Computed values

| Crystal | System | Theory | Remark | Result |
|---|---|---|---|---|
| unsupported 4-cation-layer ZrO2 (110) slab cleaved from the tetragonal P42/nmc phase | indexed with a = 3.6 Å, b = 3.6 Å, c = 5.2 Å, no adsorbates, symmetry imposed | r2SCAN+rVV10 | not checked against measurements | relative energy of the parent bulk polymorph, referenced to bulk monoclinic P21/c 60.9 meV per cation |
| gas-phase reaction TiMeCl3 → TiMeCl2 + Cl | - | a collision-limit estimate on ωB97M(2)//PBE0-D3(BJ) | not checked against measurements | log₁₀ of the upper-bound high-pressure-limit rate coefficient in s⁻¹ at 200 °C -27.9; log₁₀ of the upper-bound high-pressure-limit rate coefficient in s⁻¹ at 300 °C -20.1; log₁₀ of the upper-bound high-pressure-limit rate coefficient in s⁻¹ at 400 °C -14.5 |